Calculated properties

- oxygen vacancy in amorphous In–Ge–O (In:Ge = 5:1), sample of 23 electron-trapping sites, Fermi energy at the conduction band edge: HSE06 (remark: a learned potential made the glass; not checked against measurements) fraction of sites with stable charge state +2 87 %, fraction of sites with stable charge state 0 13 %
- an O vacancy in amorphous In-Ga-Zn oxide (In:Ga:Zn = 10:1:1), 25 sampled sites that can trap electrons, Fermi level at the conduction band minimum: HISS (remark: a learned potential made the glass; not checked against measurements) fraction of sites with stable charge state +2 84 %, fraction of sites with stable charge state 0 16 %
- missing oxygen atom in amorphous In-Ga-Zn oxide with In, Ga and Zn in the atomic ratio 1:3:6, sample of 32 electron-trapping sites, Fermi energy at the conduction band edge: DD-PBE0 (remark: a learned potential made the glass; not checked against measurements) fraction of sites with stable charge state +2 6 %